O interstitial at the Ga-core Lomer dislocation in gallium arsenide [F-43m] (Burgers vector 1/2⟨110⟩, line along ⟨110⟩, glide plane (001), core structure: 5/7 ring, one defect per 16.0 Å of line) was studied in HSE06 on r2SCAN geometries (remark: the same calculation in r2SCAN missed its lab check in Si; may be much too strong, as the cell's other dislocations add to the shear; the crystal between the cell's cores is strongly sheared), where its binding energy to the dislocation in charge state 0 (positive = attractive) equals 1.59 eV. Within HSE06 on r2SCAN geometries, Al on Si's site at the Si core of the 30° Shockley partial in SiC [F-43m] (Burgers vector 1/6⟨112⟩, line along ⟨110⟩, glide plane (111), core structure: glide set, with its core atoms paired along the line, one defect per 12.3 Å of line) (remark: the same calculation in r2SCAN missed its lab check in Si) is found to have a binding energy to the dislocation (positive = attractive) for a mid-gap Fermi level, charge state +1 at the core and -1 in the bulk of 1.00 eV and a binding energy to the dislocation in charge state -1 (positive = attractive) of 0.44 eV. Interstitial Ge at the perfect screw dislocation in Si [Fd-3m] (Burgers vector 1/2⟨110⟩, line along ⟨110⟩, core structure: glide set, reconstructed with a double period, one defect per 15.4 Å of line) was studied in HSE06 on r2SCAN geometries (remark: the same calculation in r2SCAN missed its lab check), where its segregation energy to the dislocation with E<sub>F</sub> at VBM + 0.22 eV, sign chosen so that positive means attraction equals 2.01 eV and its segregation energy to the dislocation with E<sub>F</sub> at VBM + 0.95 eV, sign chosen so that positive means attraction equals 2.96 eV.